Computed values

Crystal; Case; Method; Remark; Thermodynamic threshold energy at 0 K [eV]
gas-phase ion-pair formation e⁻ + AsMe2(SMe) → AsMe(SMe)⁺ + CH3⁻ + e⁻; -; CCSD(T)//ωB97X-D3(BJ); not checked against measurements; 9.64
gas-phase electron–N₂H₂ collision process yielding the N₂H⁺ fragment ion, a neutral H atom and 2 free electrons; parent molecule: diazene; ωB97M-V//ωB97X-D3(BJ); -; 10.91
gas-phase dissociative ionization e⁻ + Hf(CH2SiMe3)Cl3 → HfCl3⁺ + CH2SiMe3 + 2 e⁻; -; PBE0-D3(BJ)//ωB97X-D3(BJ); not checked against measurements; 11.25
gas-phase ion-pair formation e⁻ + InEt(hmds) → In(hmds)⁻ + C2H5⁺ + e⁻; hmds: bis(trimethylsilyl)amido; r2SCAN-D4//ωB97X-D3(BJ); not checked against measurements; 8.31